compound, symmetry, system, theory, remark, result
fluorite CaF2, -, "interstitial hydrogen atom (H_i), at the global minimum of its migration energy profile", HSE06, not checked against measurements, "relaxation volume in charge state +1 with the Fermi level at the valence band maximum 7.0 Å^3; relaxation volume for q = +1, EF at the CBM 19.1 Å^3"
Al3Zr, I4/mmm, "Cl on Al's site, the 4c Al site, D023 structure", r2SCAN, -, "ΔV_rel, 200-site supercell 5.8 Å^3; distance from the point-defect atom to the closest aluminum atom 2.65 Å; Cl defect-atom offset from the site center, Δr 0.51 Å; Q_Bader(Cl), defect atom -0.99 e"
low quartz (SiO2), -, "beryllium at the silicon position (Be_Si), energetically preferred configuration in each charge state", r2SCAN, not checked against measurements, "relaxation volume in charge state -2 with the Fermi level at the valence band maximum -2.3 Å^3; relaxation volume for q = -2, EF at the CBM -32.1 Å^3; ∂E^f/∂ε_biax, (001) plane, tensile ε > 0, q = -2, EF = VBM -7 meV/%; rate of change of formation energy with axial tensile strain, stress applied along [100] only, charge -2, electron chemical potential at the valence band maximum -3 meV/%"
3C-SiC, -, "interstitial cobalt atom (Co_i), at the global minimum of its migration energy profile", HSE06, not checked against measurements, Ω_rel at q = 0 8.5 Å^3
fcc Ir, Fm-3m, Ag on Ir's site, r2SCAN, the same calculation in PBEsol missed its lab check, V_rel 2.3 Å^3; slope of the defect formation energy versus biaxial strain in the (111) plane (tensile positive) -81 meV/%; strain derivative of the defect formation energy under uniaxial tension along [100] -24 meV/%
HfO2, Pca21, "interstitial H next to interstitial O, in its lowest form at each charge", HSE06, not checked against measurements, "relaxation volume in charge state -1 with the Fermi level at the valence band maximum 9.7 Å^3; relaxation volume for q = -1, EF at the CBM 8.3 Å^3; ∂E^f/∂ε_biax, (001) plane, tensile ε > 0, q = -1, EF = VBM -112 meV/%; rate of change of formation energy with axial tensile strain, stress applied along [100] only, charge -1, electron chemical potential at the valence band maximum -34 meV/%"
beta-Ga2O3, "C2/m, No. 12", "interstitial sulfur atom (S_i), at the global minimum of its migration energy profile", r2SCAN, a rival form or path lies close; not checked against measurements, Ω_rel at q = 0 20.1 Å^3
diamond cubic Si, "Fd-3m, No. 227", "interstitial lithium atom (Li_i), at the global minimum of its migration energy profile", HSE06, the same calculation in r2SCAN missed its lab check, "relaxation volume in charge state +1 with the Fermi level at the valence band maximum 6.2 Å^3; relaxation volume for q = +1, EF at the CBM 3.3 Å^3"